Computed values

According to DD-PBE0 on HSE06 geometries, a N$_\text{i}$ center in 4H-silicon carbide (4H polytype, charge +2, spin 1/2, about Cs symmetry, nucleus: C with 1 N at 1.27 Å and 2 Si at 1.90 Å, 1.27 Å from the atom with the most spin) has a ¹³C Fermi contact term a of -23.3 MHz, a ¹³C anisotropic hyperfine parameter b (A∥ = a + 2b) of 20.7 MHz and a site spin magnetisation (Voronoi-cell integration) of 0.158 electrons.
At the PBEsol on HSE06 geometries level, a Ti$_\text{C}$ center in cubic diamond (carbon) (charge -1, spin 1/2, about D2d symmetry, nucleus: C with 4 C at 1.54 to 1.56 Å, 2.96 Å from the atom with the most spin, mean of 4 alike) shows a ¹³C Fermi contact term a of -1.49 MHz, a ¹³C anisotropic hyperfine parameter b (A∥ = a + 2b) of 0.47 MHz and a site spin magnetisation (Voronoi-cell integration) of 0.001 electrons.